## monoclinic zirconium tritelluride (space group P21/m), r²SCAN geometry, b < a < c setting
PBEsol + Boltzmann transport with a constant mean free path results
remark: not checked against measurements; without dispersion, so weakly bound layers or chains may lie too far apart
orbital contribution to the transverse MR ratio (3-axis avg., B·λ = 100 T·nm): 2.1 %
orbital contribution to the transverse MR ratio (3-axis avg., B·λ = 1000 T·nm): 46 %
orbital Δρ/ρ (B ∥ I, three-axis average, Bℓ = 100 T nm): 0.98 %
orbital Δρ/ρ (B ∥ I, three-axis average, Bℓ = 1000 T nm): 12 %

## orthorhombic HfCuSi (space group Pnma), r²SCAN geometry, b < a < c setting
r2SCAN + Boltzmann transport with a constant mean free path results
remark: not checked against measurements
orbital contribution to the transverse MR ratio (3-axis avg., B·λ = 100 T·nm): 1.5 %
orbital contribution to the transverse MR ratio (3-axis avg., B·λ = 1000 T·nm): 45 %
orbital Δρ/ρ (B ∥ I, three-axis average, Bℓ = 100 T nm): 0.96 %
orbital Δρ/ρ (B ∥ I, three-axis average, Bℓ = 1000 T nm): 26 %

## cubic Li3Au (space group Fm-3m), r2SCAN-optimized geometry
r2SCAN with spin–orbit coupling + Boltzmann transport with a constant mean free path results
remark: not checked against measurements; the lattice has imaginary phonons at 295 K in one or more functionals
orbital contribution to the transverse MR ratio (3-axis avg., B·λ = 100 T·nm): 0.37 %
orbital contribution to the transverse MR ratio (3-axis avg., B·λ = 1000 T·nm): 16 %
orbital Δρ/ρ (B ∥ I, three-axis average, Bℓ = 100 T nm): 0.16 %
orbital Δρ/ρ (B ∥ I, three-axis average, Bℓ = 1000 T nm): 8.1 %

## hR6-calcium disilicide, r2SCAN-optimized geometry
PBEsol + Boltzmann transport with a constant mean free path results
remark: not checked against measurements
orbital contribution to the transverse MR ratio (3-axis avg., B·λ = 100 T·nm): 0.47 %
orbital contribution to the transverse MR ratio (3-axis avg., B·λ = 1000 T·nm): 25 %
orbital Δρ/ρ (B ∥ I, three-axis average, Bℓ = 100 T nm): 0.13 %
orbital Δρ/ρ (B ∥ I, three-axis average, Bℓ = 1000 T nm): 3.8 %

## hexagonal YZnGe (space group P63/mmc), r2SCAN-optimized geometry
r2SCAN + Boltzmann transport with a constant mean free path results
remark: not checked against measurements
orbital contribution to the transverse MR ratio (3-axis avg., B·λ = 100 T·nm): 1.5 %
orbital contribution to the transverse MR ratio (3-axis avg., B·λ = 1000 T·nm): 43 %
orbital Δρ/ρ (B ∥ I, three-axis average, Bℓ = 100 T nm): 0.23 %
orbital Δρ/ρ (B ∥ I, three-axis average, Bℓ = 1000 T nm): 3.8 %

## hexagonal ScOs2 (space group P63/mmc), r2SCAN-optimized geometry
PBEsol + Boltzmann transport with a constant mean free path results
remark: not checked against measurements
orbital contribution to the transverse MR ratio (3-axis avg., B·λ = 100 T·nm): 1.8 %
orbital contribution to the transverse MR ratio (3-axis avg., B·λ = 1000 T·nm): 46 %
orbital Δρ/ρ (B ∥ I, three-axis average, Bℓ = 100 T nm): 0.79 %
orbital Δρ/ρ (B ∥ I, three-axis average, Bℓ = 1000 T nm): 17 %

## orthorhombic Pd3Te2 (space group Cmcm), r2SCAN-relaxed structure, a < c < b
PBEsol + Boltzmann transport with a constant mean free path results
remark: not checked against measurements
orbital contribution to the transverse MR ratio (3-axis avg., B·λ = 100 T·nm): 2.7 %
orbital contribution to the transverse MR ratio (3-axis avg., B·λ = 1000 T·nm): 63 %
orbital Δρ/ρ (B ∥ I, three-axis average, Bℓ = 100 T nm): 1.5 %
orbital Δρ/ρ (B ∥ I, three-axis average, Bℓ = 1000 T nm): 26 %

## cubic Li2PdGa (space group F-43m), r2SCAN-optimized geometry
LAK + Boltzmann transport with a constant mean free path results
remark: not checked against measurements
orbital contribution to the transverse MR ratio (3-axis avg., B·λ = 100 T·nm): 0.40 %
orbital contribution to the transverse MR ratio (3-axis avg., B·λ = 1000 T·nm): 17 %
orbital Δρ/ρ (B ∥ I, three-axis average, Bℓ = 100 T nm): 0.17 %
orbital Δρ/ρ (B ∥ I, three-axis average, Bℓ = 1000 T nm): 6.0 %

## hexagonal CaAuBi (space group P63mc), r2SCAN-optimized geometry
HSE06 + Boltzmann transport with a constant mean free path results
remark: not checked against measurements; without dispersion, so weakly bound layers or chains may lie too far apart; its Fermi surface is small, so slight doping could change this greatly
orbital contribution to the transverse MR ratio (3-axis avg., B·λ = 100 T·nm): 7.6 %
orbital contribution to the transverse MR ratio (3-axis avg., B·λ = 1000 T·nm): 210 %
orbital Δρ/ρ (B ∥ I, three-axis average, Bℓ = 100 T nm): 3.7 %
orbital Δρ/ρ (B ∥ I, three-axis average, Bℓ = 1000 T nm): 28 %

## hexagonal La2Al2I (space group P63/mmc), r2SCAN-optimized geometry
LAK + Boltzmann transport with a constant mean free path results
remark: not checked against measurements; without dispersion, so weakly bound layers or chains may lie too far apart
orbital contribution to the transverse MR ratio (3-axis avg., B·λ = 100 T·nm): 0.53 %
orbital contribution to the transverse MR ratio (3-axis avg., B·λ = 1000 T·nm): 30 %
orbital Δρ/ρ (B ∥ I, three-axis average, Bℓ = 100 T nm): 0.41 %
orbital Δρ/ρ (B ∥ I, three-axis average, Bℓ = 1000 T nm): 12 %

## hexagonal YRh5 (space group P6/mmm), r2SCAN-optimized geometry
HSE06 + Boltzmann transport with a constant mean free path results
remark: not checked against measurements
orbital contribution to the transverse MR ratio (3-axis avg., B·λ = 100 T·nm): 3.5 %
orbital contribution to the transverse MR ratio (3-axis avg., B·λ = 1000 T·nm): 60 %
orbital Δρ/ρ (B ∥ I, three-axis average, Bℓ = 100 T nm): 1.5 %
orbital Δρ/ρ (B ∥ I, three-axis average, Bℓ = 1000 T nm): 20 %

## cubic ScRu3C (space group Pm-3m), r2SCAN-optimized geometry
LAK + Boltzmann transport with a constant mean free path results
remark: not checked against measurements
orbital contribution to the transverse MR ratio (3-axis avg., B·λ = 100 T·nm): 0.51 %
orbital contribution to the transverse MR ratio (3-axis avg., B·λ = 1000 T·nm): 26 %
orbital Δρ/ρ (B ∥ I, three-axis average, Bℓ = 100 T nm): 0.041 %
orbital Δρ/ρ (B ∥ I, three-axis average, Bℓ = 1000 T nm): 0.83 %

## orthorhombic TaNiP2 (space group Pnma), r²SCAN geometry, b < a < c setting
PBEsol + Boltzmann transport with a constant mean free path results
remark: not checked against measurements
orbital contribution to the transverse MR ratio (3-axis avg., B·λ = 100 T·nm): 1.8 %
orbital contribution to the transverse MR ratio (3-axis avg., B·λ = 1000 T·nm): 53 %
orbital Δρ/ρ (B ∥ I, three-axis average, Bℓ = 100 T nm): 0.94 %
orbital Δρ/ρ (B ∥ I, three-axis average, Bℓ = 1000 T nm): 25 %

## hexagonal YPt2Sn (space group P63/mmc), r2SCAN-optimized geometry
LAK + Boltzmann transport with a constant mean free path results
remark: not checked against measurements
orbital contribution to the transverse MR ratio (3-axis avg., B·λ = 100 T·nm): 1.3 %
orbital contribution to the transverse MR ratio (3-axis avg., B·λ = 1000 T·nm): 34 %
orbital Δρ/ρ (B ∥ I, three-axis average, Bℓ = 100 T nm): 0.92 %
orbital Δρ/ρ (B ∥ I, three-axis average, Bℓ = 1000 T nm): 25 %

## cubic platinum dibismuthide, r2SCAN-optimized geometry
PBEsol + Boltzmann transport with a constant mean free path results
remark: not checked against measurements; without dispersion, so weakly bound layers or chains may lie too far apart
orbital contribution to the transverse MR ratio (3-axis avg., B·λ = 100 T·nm): 4.6 %
orbital contribution to the transverse MR ratio (3-axis avg., B·λ = 1000 T·nm): 130 %
orbital Δρ/ρ (B ∥ I, three-axis average, Bℓ = 100 T nm): 2.0 %
orbital Δρ/ρ (B ∥ I, three-axis average, Bℓ = 1000 T nm): 30 %

## orthorhombic BaRu2Ge2 (space group Fddd), crystal structure from r²SCAN, cell edges a, b, c in order of increasing length
r2SCAN with spin–orbit coupling + Boltzmann transport with a constant mean free path results
remark: not checked against measurements
orbital contribution to the transverse MR ratio (3-axis avg., B·λ = 100 T·nm): 2.7 %
orbital contribution to the transverse MR ratio (3-axis avg., B·λ = 1000 T·nm): 82 %
orbital Δρ/ρ (B ∥ I, three-axis average, Bℓ = 100 T nm): 1.5 %
orbital Δρ/ρ (B ∥ I, three-axis average, Bℓ = 1000 T nm): 37 %

## hexagonal BaIr2In9 (space group P6/mmm), r2SCAN-optimized geometry
r2SCAN with spin–orbit coupling + Boltzmann transport with a constant mean free path results
remark: not checked against measurements
orbital contribution to the transverse MR ratio (3-axis avg., B·λ = 100 T·nm): 1.2 %
orbital contribution to the transverse MR ratio (3-axis avg., B·λ = 1000 T·nm): 37 %
orbital Δρ/ρ (B ∥ I, three-axis average, Bℓ = 100 T nm): 0.46 %
orbital Δρ/ρ (B ∥ I, three-axis average, Bℓ = 1000 T nm): 15 %

## rhombohedral Mg2Ni3Si (space group R-3m), r2SCAN-optimized geometry
HSE06 + Boltzmann transport with a constant mean free path results
remark: not checked against measurements
orbital contribution to the transverse MR ratio (3-axis avg., B·λ = 100 T·nm): 2.0 %
orbital contribution to the transverse MR ratio (3-axis avg., B·λ = 1000 T·nm): 69 %
orbital Δρ/ρ (B ∥ I, three-axis average, Bℓ = 100 T nm): 1.2 %
orbital Δρ/ρ (B ∥ I, three-axis average, Bℓ = 1000 T nm): 38 %

## hexagonal Ru7B3 (space group P63mc), r2SCAN-optimized geometry
HSE06 + Boltzmann transport with a constant mean free path results
remark: not checked against measurements
orbital contribution to the transverse MR ratio (3-axis avg., B·λ = 100 T·nm): 3.4 %
orbital contribution to the transverse MR ratio (3-axis avg., B·λ = 1000 T·nm): 67 %
orbital Δρ/ρ (B ∥ I, three-axis average, Bℓ = 100 T nm): 1.5 %
orbital Δρ/ρ (B ∥ I, three-axis average, Bℓ = 1000 T nm): 22 %

## orthorhombic YCoAl2 (space group Cmcm), r2SCAN-relaxed structure, a < c < b
r2SCAN with spin–orbit coupling + Boltzmann transport with a constant mean free path results
remark: not checked against measurements
orbital contribution to the transverse MR ratio (3-axis avg., B·λ = 100 T·nm): 2.0 %
orbital contribution to the transverse MR ratio (3-axis avg., B·λ = 1000 T·nm): 46 %
orbital Δρ/ρ (B ∥ I, three-axis average, Bℓ = 100 T nm): 0.43 %
orbital Δρ/ρ (B ∥ I, three-axis average, Bℓ = 1000 T nm): 11 %

## CaZnGe (space group P63/mmc), r2SCAN structure
PBEsol + Boltzmann transport with a constant mean free path results
remark: not checked against measurements
orbital contribution to the transverse MR ratio (3-axis avg., B·λ = 100 T·nm): 2.6 %
orbital contribution to the transverse MR ratio (3-axis avg., B·λ = 1000 T·nm): 120 %
orbital Δρ/ρ (B ∥ I, three-axis average, Bℓ = 100 T nm): 0.44 %
orbital Δρ/ρ (B ∥ I, three-axis average, Bℓ = 1000 T nm): 6.7 %

## ZrNi2Si2 (space group I4/mmm), r2SCAN structure
r2SCAN + Boltzmann transport with a constant mean free path results
remark: not checked against measurements
orbital contribution to the transverse MR ratio (3-axis avg., B·λ = 100 T·nm): 0.72 %
orbital contribution to the transverse MR ratio (3-axis avg., B·λ = 1000 T·nm): 24 %
orbital Δρ/ρ (B ∥ I, three-axis average, Bℓ = 100 T nm): 0.36 %
orbital Δρ/ρ (B ∥ I, three-axis average, Bℓ = 1000 T nm): 16 %

## tetragonal BaAl2Si2 (space group I4/mmm), r2SCAN-optimized geometry
PBEsol + Boltzmann transport with a constant mean free path results
remark: not checked against measurements
orbital contribution to the transverse MR ratio (3-axis avg., B·λ = 100 T·nm): 2.4 %
orbital contribution to the transverse MR ratio (3-axis avg., B·λ = 1000 T·nm): 67 %
orbital Δρ/ρ (B ∥ I, three-axis average, Bℓ = 100 T nm): 0.39 %
orbital Δρ/ρ (B ∥ I, three-axis average, Bℓ = 1000 T nm): 5.7 %

## orthorhombic Pt2Al (space group Pnma), r²SCAN geometry, b < a < c setting
LAK + Boltzmann transport with a constant mean free path results
remark: not checked against measurements
orbital contribution to the transverse MR ratio (3-axis avg., B·λ = 100 T·nm): 1.4 %
orbital contribution to the transverse MR ratio (3-axis avg., B·λ = 1000 T·nm): 45 %
orbital Δρ/ρ (B ∥ I, three-axis average, Bℓ = 100 T nm): 0.86 %
orbital Δρ/ρ (B ∥ I, three-axis average, Bℓ = 1000 T nm): 22 %